Calculated properties

4H-SiC in P63mc by r²SCAN+rVV10 (remark: doubtful: it includes the strain energy of another functional's geometry) -> total energy with respect to the R3m structure -0.49 meV atom⁻¹